interstitial H near the interface of amorphous Al2O3 on amorphous Si3N4, 3.8 Å into the amorphous Si3N4 from interface 2, bonded to 1 N at charge +1, bonded to 1 Si at charge -1
functional: HISS
remark: one site in one model; shallow levels aren't counted; its depth differs with its charge
stable charge with the Fermi level at the VBM of amorphous Si3N4: 1 e
stable charge with the Fermi level at the CBM of amorphous Si3N4: -1 e